First-principles data

PBEsol run on SrAg₂PbS₄ (I4̄2m), ε_[100] = -1.5%, uniaxial finished: lowest Γ-point phonon frequency excluding acoustic modes (imaginary reported as negative) = 50.45 cm^-1
r2SCAN+D4 run on Li₄HF₃ (Pm3̄m) (remark: without LO-TO splitting) finished: highest-frequency Γ mode without LO–TO splitting = 986 cm^-1
HSE06 run on AlB2-type ZrB₂ (P6/mmm), +0.5% isotropic strain within the (101̄0) plane finished: lowest Γ-point phonon frequency excluding acoustic modes (imaginary reported as negative) = 460.9 cm^-1
r2SCAN+SOC run on B₅N₂As₃ (R3m) finished: volume per atom = 10.6 Å^3/atom